Computed values

We ran r²SCAN on Mg on Hf's site in HfO2 [Pca21] (net spin 1 μB at charge -1 and 0 μB at charge -2) (remark: one charge is never the lowest (negative U); from an extrapolated curve; such barriers missed their lab check, and real ones can be far lower) and found that its classical hole capture barrier at charge -2 from the configuration coordinate diagram is 0.05 eV and its Marcus activation energy for hole capture by the defect in charge state -2 is 0.08 eV.
When the Sb_Si–C_i complex in diamond cubic silicon [Fd-3m, cubic] (total magnetic moment 1 μB for q = 0 and 0 μB for q = -1) is calculated with HISS (remark: such barriers missed their lab check, and real ones can be far lower), the electron capture barrier E_b (classical, CCD, initial charge state q = 0) is 0.04 eV and the electron capture barrier from Marcus theory (initial charge state 0) is 0.04 eV.
When the F_O–Vac_O complex in sapphire (alumina) (total magnetic moment 0 μB for q = +3 and 1 μB for q = +2, metastable configuration at q = +2) is calculated with HSE06 (remark: the pair isn't bound at some charges; from an extrapolated curve; such barriers missed their lab check, and real ones can be far lower), the electron capture barrier E_b (classical, CCD, initial charge state q = +3) is 1.40 eV.
We ran HSE06 on P_O in wurtzite zinc oxide [P63mc, hexagonal] (total magnetic moment 0 μB for q = +5 and 1 μB for q = +4, metastable configuration at q = +5) (remark: it has rearranged away from the named sites; the same atoms are lower as another defect; one charge is never the lowest (negative U); an unsure charge correction; from an extrapolated curve; such barriers missed their lab check, and real ones can be far lower) and found that its electron capture barrier E_b (classical, CCD, initial charge state q = +5) is 0.03 eV, its electron capture barrier from Marcus theory (initial charge state +5) is 0.01 eV and its Marcus activation energy for hole capture by the defect in charge state +4 is 0.00 eV.
When Au_Ti in tetragonal strontium titanate [I4/mcm, tetragonal] (total magnetic moment 0 μB for q = -1 and 1 μB for q = -2) is calculated with HSE06 (remark: one charge is never the lowest (negative U); depends on the cell's size; may include a distortion of the host itself; from an extrapolated curve; such barriers missed their lab check, and real ones can be far lower), the classical hole capture barrier at charge -2 from the configuration coordinate diagram is 0.39 eV.
When the Al_Zn–Vac_In complex in IGZO [P2/m, monoclinic] (cations ordered, In site, first shell of 6 O with mean distance 2.19 Å, m_tot = 1 μB at q = -1 and 0 μB at q = -2) is calculated with r²SCAN (remark: such barriers missed their lab check, and real ones can be far lower), the electron capture barrier E_b (classical, CCD, initial charge state q = -1) is 0.16 eV.
We ran r²SCAN on Pt_Zr in monoclinic zirconia (total magnetic moment 1 μB for q = -3 and 0 μB for q = -4, metastable configuration at q = -4) (remark: one charge is never the lowest (negative U); it has rearranged away from the named sites; such barriers missed their lab check, and real ones can be far lower) and found that its electron capture barrier E_b (classical, CCD, initial charge state q = -3) is 0.21 eV.
We ran DD-r2SCAN on La on Hf's site in HfSiO4 [I41/amd] (net spin 2 μB at charge +1 and 1 μB at charge 0) (remark: the carrier changes its orbital on the way; from an extrapolated curve; such barriers missed their lab check, and real ones can be far lower) and found that its classical hole capture barrier at charge 0 from the configuration coordinate diagram is 0.04 eV.
When Pd on Mg's site in MgO [Fm-3m] (net spin 0 μB at charge +2 and 1 μB at charge +1) is calculated with HISS (remark: the carrier changes its orbital on the way; such barriers missed their lab check, and real ones can be far lower), the classical hole capture barrier at charge +1 from the configuration coordinate diagram is 0.06 eV and the Marcus activation energy for hole capture by the defect in charge state +1 is 0.04 eV.
We ran r²SCAN on Mn on Si's site in 3C-SiC [F-43m] (net spin 3 μB at charge 0 and 4 μB at charge -1) (remark: from an extrapolated curve; such barriers missed their lab check, and real ones can be far lower) and found that its classical hole capture barrier at charge -1 from the configuration coordinate diagram is 1.24 eV.
When P on Al's site in wurtzite AlN [P63mc] (net spin 1 μB at charge -3 and 0 μB at charge -4) is calculated with HSE06 (remark: one charge is never the lowest (negative U); an unsure charge correction; such barriers missed their lab check, and real ones can be far lower), the electron capture barrier E_b (classical, CCD, initial charge state q = -3) is 0.16 eV and the electron capture barrier from Marcus theory (initial charge state -3) is 0.16 eV.
We ran r²SCAN on In_P in ZB indium phosphide (total magnetic moment 0 μB for q = +4 and 1 μB for q = +3) (remark: one charge is never the lowest (negative U); the carrier changes its orbital on the way; one vibration describes it poorly; one charge would lose its carrier to a band; from an extrapolated curve; such barriers missed their lab check, and real ones can be far lower) and found that its electron capture barrier E_b (classical, CCD, initial charge state q = +4) is 0.25 eV, its electron capture barrier from Marcus theory (initial charge state +4) is 0.12 eV and its Marcus activation energy for hole capture by the defect in charge state +3 is 0.17 eV.
When the F_i–H_i complex in wurtzite gallium nitride (total magnetic moment 1 μB for q = +1 and 0 μB for q = 0, metastable configuration at q = 0) is calculated with HISS (remark: the same atoms are lower as another defect; the carrier changes its orbital on the way; such barriers missed their lab check, and real ones can be far lower), the electron capture barrier E_b (classical, CCD, initial charge state q = +1) is 0.86 eV.
When Cu_Ti in anatase (titanium dioxide) (total magnetic moment 3 μB for q = 0 and 2 μB for q = -1) is calculated with HISS (remark: the same atoms are lower as another defect; a real capture probably passes through an excited state; the host also self-traps holes; such barriers missed their lab check, and real ones can be far lower), the classical hole capture barrier at charge -1 from the configuration coordinate diagram is 0.00 eV and the Marcus activation energy for hole capture by the defect in charge state -1 is 0.00 eV.
When the F_O–S_O complex in alpha-quartz silica [P3221, trigonal] (total magnetic moment 1 μB for q = 0 and 0 μB for q = -1, metastable configuration at q = 0) is calculated with DD-r2SCAN (remark: it has rearranged away from the named sites; one charge is never the lowest (negative U); one vibration describes it poorly; such barriers missed their lab check, and real ones can be far lower), the electron capture barrier E_b (classical, CCD, initial charge state q = 0) is 0.27 eV and the electron capture barrier from Marcus theory (initial charge state 0) is 0.21 eV.
When Bi on Ga's site in beta-Ga2O3 [C2/m] (on the Ga site with 6 O neighbours at a mean 2.00 Å, net spin 1 μB at charge +1 and 0 μB at charge 0) is calculated with DD-r2SCAN (remark: the host also self-traps holes; such barriers missed their lab check, and real ones can be far lower), the classical hole capture barrier at charge 0 from the configuration coordinate diagram is 0.94 eV and the Marcus activation energy for hole capture by the defect in charge state 0 is 0.70 eV.
When Cd_In in bixbyite indium oxide [Ia-3, cubic] (In site, CN = 6 (O), d_avg = 2.19 Å, M = 1 μB (q = 0), 0 μB (q = -1)) is calculated with HSE06 (remark: the host also self-traps holes; from an extrapolated curve; such barriers missed their lab check, and real ones can be far lower), the classical hole capture barrier at charge -1 from the configuration coordinate diagram is 0.06 eV.
We ran DD-r2SCAN on Rh_Hf in HZO [Pc, monoclinic] (total magnetic moment 0 μB for q = -1 and 1 μB for q = -2) (remark: a lower electronic state was found; the host also self-traps holes; such barriers missed their lab check, and real ones can be far lower) and found that its classical hole capture barrier at charge -2 from the configuration coordinate diagram is 1.53 eV and its Marcus activation energy for hole capture by the defect in charge state -2 is 0.92 eV.
When Au_i in zinc-blende gallium arsenide [F-43m, cubic] (total magnetic moment 1 μB for q = 0 and 0 μB for q = -1, metastable configuration at q = -1) is calculated with r²SCAN (remark: one charge is never the lowest (negative U); such barriers missed their lab check, and real ones can be far lower), the electron capture barrier E_b (classical, CCD, initial charge state q = 0) is 0.05 eV, the electron capture barrier from Marcus theory (initial charge state 0) is 0.04 eV, the classical hole capture barrier at charge -1 from the configuration coordinate diagram is 1.24 eV and the Marcus activation energy for hole capture by the defect in charge state -1 is 0.23 eV.
When interstitial Te in zinc-blende CdTe [F-43m] (net spin 1 μB at charge +1 and 0 μB at charge 0) is calculated with DD-r2SCAN (remark: from an extrapolated curve; such barriers missed their lab check, and real ones can be far lower), the classical hole capture barrier at charge 0 from the configuration coordinate diagram is 0.05 eV.
We ran r²SCAN on B_Ge in α-quartz germanium dioxide [P3121, trigonal] (total magnetic moment 2 μB for q = +1 and 1 μB for q = 0, metastable configuration at q = 0) (remark: the same atoms are lower as another defect; from an extrapolated curve; such barriers missed their lab check, and real ones can be far lower) and found that its classical hole capture barrier at charge 0 from the configuration coordinate diagram is 0.20 eV and its Marcus activation energy for hole capture by the defect in charge state 0 is 0.20 eV.
When Vac_Al in rhombohedral lanthanum aluminate [R-3c, rhombohedral] (total magnetic moment 1 μB for q = -2 and 0 μB for q = -3) is calculated with HSE06 (remark: one charge is never the lowest (negative U); the carrier changes its orbital on the way; from an extrapolated curve; such barriers missed their lab check, and real ones can be far lower), the classical hole capture barrier at charge -3 from the configuration coordinate diagram is 0.00 eV.
We ran HISS on C on O's site in hexagonal La2O3 [P-3m1] (net spin 0 μB at charge +6 and 1 μB at charge +5, in a metastable form at charge +5) (remark: it has rearranged away from the named sites; one charge is never the lowest (negative U); an unsure charge correction; one vibration describes it poorly; from an extrapolated curve; such barriers missed their lab check, and real ones can be far lower) and found that its electron capture barrier E_b (classical, CCD, initial charge state q = +6) is 0.41 eV.
We ran DD-r2SCAN on Vac_Cu in cuprous oxide [Pn-3m, cubic] (total magnetic moment 1 μB for q = 0 and 0 μB for q = -1, metastable configuration at q = 0) (remark: from an extrapolated curve; such barriers missed their lab check, and real ones can be far lower) and found that its classical hole capture barrier at charge -1 from the configuration coordinate diagram is 0.77 eV and its Marcus activation energy for hole capture by the defect in charge state -1 is 0.59 eV.
We ran r²SCAN on Cu on B's site in c-BN (net spin 1 μB at charge -1 and 0 μB at charge -2) (remark: such barriers missed their lab check, and real ones can be far lower) and found that its electron capture barrier E_b (classical, CCD, initial charge state q = -1) is 1.21 eV and its electron capture barrier from Marcus theory (initial charge state -1) is 1.27 eV.
We ran HSE06 on the Vac_Si–O_i complex in zinc-blende SiGe [F-43m, cubic] (chemically ordered alloy, total spin moment of 1 μ_B in the -1 charge state and 0 μ_B in the -2 charge state) (remark: the same atoms are lower as another defect; from an extrapolated curve; such barriers missed their lab check, and real ones can be far lower) and found that its classical hole capture barrier at charge -2 from the configuration coordinate diagram is 1.32 eV.
When Vac_Zr in zircon-type ZrSiO4 (total magnetic moment 2 μB for q = +2 and 1 μB for q = +1) is calculated with DD-r2SCAN (remark: a real capture probably passes through an excited state; from an extrapolated curve; such barriers missed their lab check, and real ones can be far lower), the classical hole capture barrier at charge +1 from the configuration coordinate diagram is 0.01 eV.
We ran HISS on the O_N–O_i complex in β-silicon nitride [P63/m, hexagonal] (N site, CN = 3 (Si), d_avg = 1.74 Å, M = 1 μB (q = -2), 0 μB (q = -3)) (remark: one charge is never the lowest (negative U); one vibration describes it poorly; such barriers missed their lab check, and real ones can be far lower) and found that its electron capture barrier E_b (classical, CCD, initial charge state q = -2) is 0.31 eV, its electron capture barrier from Marcus theory (initial charge state -2) is 0.05 eV and its Marcus activation energy for hole capture by the defect in charge state -3 is 1.32 eV.